- Ti2NbO6 (space group P42/mnm): r2SCAN+rVV10 calculated bandgap 0.00 eV
- rhombohedral Fe5Al4Si (space group R-3m, No. 166): revTPSS ρ 6.18 g/cm^3, DOS at E_F 0.84 per eV per atom
- tetragonal Co5B2P (space group I4/mcm, No. 140), (1 1 2) face: DFT (r2SCAN) WF 4.34 eV
- tetragonal ordered Mg0.25Hg0.5Cd0.25Te (space group I-42m, No. 121): DFT (r2SCAN) maximum directional lattice thermal conductivity at room temperature from the Boltzmann transport equation with r2SCAN 0.90 W m-1 K-1